DFT results

RPBE//rev-vdW-DF2 run on cyclo[CH(SiCl2)CHCHCHCH] adsorbed on Si-terminated C49-TiSi2(021) (axes a < c < b) (remark: the same calculation in rev-vdW-DF2 missed its lab check) finished: energy of formation from HCl(g), SiH4(g), CH4(g) and H2(g) = 5.29 eV
r²SCAN+rVV10//rev-vdW-DF2 run on CHCHCHCHCH adsorbed on the Co(0001) surface (remark: the same calculation in rev-vdW-DF2 missed its lab check) finished: formation energy with CH4(g) and H2(g) as reference states = 5.12 eV
RPBE//rev-vdW-DF2 run on adsorbed cyclo-C(CH3)(NCH3)N(CH3)Si on the (111) surface of iridium (remark: the same calculation in rev-vdW-DF2 missed its lab check) finished: energy of formation from CH4(g), NH3(g), SiH4(g) and H2(g) = 4.35 eV
RPBE//rev-vdW-DF2 run on SiH2SiH2* on NiSi(010) (Ni/Si termination, cell with b < a < c) (remark: the same calculation in rev-vdW-DF2 missed its lab check; some starts fell apart, so it may be short-lived) finished: formation energy with SiH4(g) and H2(g) as reference states = -0.73 eV